Calculated properties

Calculations on LiAl(SeO4)2 in C2/m with DFT-r2SCAN yield an atomic volume of 11.6 Å³/atom.
With DFT-r2SCAN, we obtain for HfZrPdAg in P4mm a N(EF) with SOC of 0.48 per eV per atom.
Experiment gives ZnO (wurtzite, P63mc) a Debye temperature of 416 K (extrapolated to 0 K). Experiment gives ZnO (zincite, P63mc) a longitudinal speed of sound of 6.4 km/s and a transverse speed of sound of 2.803 km/s (polycrystal, 298 K, 99% dense, ultrasonic interferometry). With DFT-r2SCAN, we obtain for h-BN-type ZnO in P6_3/mmc a ratio of bulk to shear moduli (K/G) of 3.45, a longitudinal wave velocity of 5.99 km s⁻¹, a transverse speed of sound of 2.74 km s⁻¹, an average sound velocity of 3.09 km s⁻¹, a ΘD of 409 K and a minimum lattice thermal conductivity κ_min of 1.3 W/mK.
With DFT-r2SCAN, we obtain for HfPd5Pt6 in P2/m a ħω_p of 4.70 eV, a root-mean-square Fermi velocity of 3.31 ×10⁵ m/s, a ρ0 × λ of 8.73 ×10⁻¹⁶ Ω m², a smallest intraband plasma frequency of 4.12 eV, a max. plasma freq. of 5.24 eV and a resistivity scaling figure of merit ρλ for the best axis of 7.43 ×10⁻¹⁶ Ω m².
With DFT-r2SCAN, we obtain for Zn2SnTa2O8 in C2/c a NN Ta–O separation of 1.84 Å, a NN Zn–O separation of 1.94 Å and a NN Sn–O separation of 2.40 Å.
Calculations on MgPSe2S in C2/m with r2SCAN+rVV10 yield an incompressibility of 29 GPa.
With r2SCAN+rVV10, we obtain for K3DyBi2Se6 in C2/m an electron band mass of 0.52 m_0.
Calculations on SrAu4Zn in C2/m with DFT-r2SCAN yield a ΔHf of -0.48 eV/atom.